When As_P (3-fold site) in RhNiP (P31m, no. 157) (1 out of 9) is calculated with rVV10 (remark: doubtful: it includes the strain energy of another functional's geometry), the energy of substitution is 0.70 eV.
When the (100) surface of SrPdSb (I41md) (11.2 Å film) is calculated with DFT-r2SCAN, the specific surface energy is 0.93 J/m².
When the HfRh2Al5 (100) surface (I4/mmm, no. 139) (4.1-Å-thick slab) is calculated with DFT-HSE06 (remark: doubtful: it includes the strain energy of another functional's geometry), the specific surface energy is 2.03 J/m².
When the Fr2N2Br (010) surface (C2/m, no. 12) (9.9-Å-thick slab) is calculated with DFT-r2SCAN, the mean nearest-neighbor separation is 2.465 angstrom, the slab thickness d between the centres of the outermost atoms is 7.602 angstrom and the minimum atomic pair distance r_min is 1.150 angstrom.
We ran OFR2 on In_Sn in PtPd9Sn2 (P4/mmm, no. 123) (1 out of 4) (remark: doubtful: it includes the strain energy of another functional's geometry) and found that its energy of substitution is 0.02 eV.
We ran DFT-r2SCAN on V_Ba× in Ba2Au5Ge3 (P-4m2, no. 115) (30-atom host supercell) and found that its average nearest-neighbor outward relaxation at the defect site is -0.050 angstrom and its displacement d_max of the most displaced host atom is 0.266 angstrom.
When In4Ga3P6As (Imm2) is calculated with sX-LDA, the computed largest energy gap near the Fermi level is 1.104 eV and the computed electronic gap between occupied and empty levels is 1.104 eV.
When the Sc4RhGa3 (110) surface (P4/mmm, no. 123) (9.3-Å-thick slab) is calculated with r2SCAN+SOC, the work function φ is 3.91 eV.
When LiGe2As3 (Imm2, no. 44) is calculated with PET-MAD-S 1.6 (machine-learned potential), the bulk modulus B is 48 GPa.
We ran DFT (LDA) on RhGa4 (P-421c) (remark: doubtful: it includes the strain energy of another functional's geometry) and found that its formation energy per atom is -0.33 eV atom⁻¹.
When the Mg5STe4 (100) surface (I-4m2, no. 119) (4.5-Å-thick slab) is calculated with mBEEF (remark: doubtful: the cells may differ in a second way, such as a distortion that only some of them made, so their differences needn't come from the stated change), the computed energy gap is 2.96 eV.
When a film with its surfaces parallel to the (110) planes of HfTi2Se (thickness ≈ 10 Å, indices referred to the ordered cell, Mn substituted for the outermost Ti) is calculated with DFT-r2SCAN (remark: doubtful), the work function φ is 3.94 eV.
We ran DFT-r2SCAN on the Ag8Sn3 (100) surface (C2/m, no. 12) (4.5-Å-thick slab) and found that its specific surface energy is 0.85 J/m².
When Ni_Ir in Hf2MnIr (Fm-3m, no. 225) (1 out of 8) is calculated with DFT-PBEsol (remark: doubtful), the total spin moment per cell is 0.831 Bohr magnetons and the largest local magnetic moment (spin contribution) is 0.321 Bohr magnetons.
When a free-standing 2D crystal of Ta3Mo3S5NSe6 (two solute atoms near each other) is calculated with DFT-r2SCAN (remark: doubtful: the cells may differ in a second way, such as a distortion that only some of them made, so their differences needn't come from the stated change), the electronic density of states near the Fermi level (within about 0.4 eV) is 0.377 states/eV per atom.
We ran r2SCAN+rVV10 on Li_Ta in TaS2 (R-3m, no. 166) (1 out of 8) (remark: doubtful) and found that its electronic density of states near the Fermi level (within about 0.4 eV) is 0.325 states/eV per atom.
We ran DFT-r2SCAN on Bi_Pd in PdIn (Pm-3m, no. 221) (1 out of 16) and found that its energy of substitution is 3.26 eV.
We ran PBEsol+DMFT on Co3Si (I4/mcm, no. 140) and found that its max. long-lived d moment (PM state) is 0.333 Bohr magnetons, its maximum instantaneous local moment of a d shell is 1.450 Bohr magnetons and its quasiparticle mass renormalization is 1.603.
When Be_Hg in HgO (P3221, no. 154) (8.33% Be substitution) is calculated with r2SCAN+rVV10, the a-axis lattice constant is 3.479 angstrom, the lattice constant c is 8.622 angstrom, the mean dopant–neighbour distance over the 2 closest atoms is 1.620 angstrom and the ΔV/V (per-atom volumes) is -3.660 %.
When Hf_Rh× in Hf2ZrRh (P4/mmm, no. 123) (32-atom host supercell) is calculated with DFT-r2SCAN, the average nearest-neighbor outward relaxation at the defect site is 0.087 angstrom and the displacement d_max of the most displaced host atom is 0.104 angstrom.
We ran DFT-PBEsol on the V3SiC (110) surface (Cmcm, no. 63) (11.5-Å-thick slab) and found that its electronic density of states near the Fermi level (within about 0.2 eV) is 0.720 states/eV per atom.
When V_Ba× (site 2 of 2) in Ba6S5Te (C2/m, no. 12) (36-atom host supercell) is calculated with DFT-r2SCAN (remark: doubtful), the largest local magnetic moment (spin contribution) is 0.551 Bohr magnetons.
When Ru_Cu in CuBC4N4 (P-43m, no. 215) (1 out of 4) is calculated with r2SCAN+D3(BJ), the energy of substitution is 2.34 eV.
When HgZn2S2Se (P3m1) is calculated with DFT-HSE06, the formation energy per atom is -0.68 eV atom⁻¹.
We ran DFT-PBEsol on Pt substituting for Pd (next to 6 Cu and 6 Pd) in Pd6Ag2Cu3 (R-3m) (16.7% Pt) and found that its electronic density of states near the Fermi level (within about 0.4 eV) is 0.758 states/eV per atom.
When SnGe4CSi2 (P1) is calculated with SevenNet-0 (machine-learned potential), the mean atomic volume is 20.3 Å^3/atom.
We ran DFT-HSE06 on Bi substituting for Ni in Mg3NiO4 (Pm-3m) (1 in 8) (remark: doubtful: it includes the strain energy of another functional's geometry) and found that its energy of substitution is 6.81 eV.
When K2TlInAu4I8 (P222, no. 16) is calculated with DFT-PBEsol, the mean atomic volume is 36.3 Å^3/atom.
We ran DFT-HSE06 on La2IrAgZn (P-1) and found that its electronic density of states near the Fermi level (within about 0.4 eV) is 0.545 states/eV per atom.
When La4Pt2Pd6Al7Ni (Amm2, no. 38) (intermediate pair) is calculated with DFT-r2SCAN, the minimum distance between the two nickel atoms is 4.339 angstrom.
We ran DFT-HSE06 on Ni_Cu in Ti6RhCu (Fmmm, no. 69) (1 out of 4) and found that its electronic density of states near the Fermi level (within about 0.4 eV) is 0.696 states/eV per atom.
We ran mBEEF on the TaIr2Cu (100) surface (I4/mmm, no. 139) (7.9-Å-thick slab) and found that its work function φ is 4.86 eV.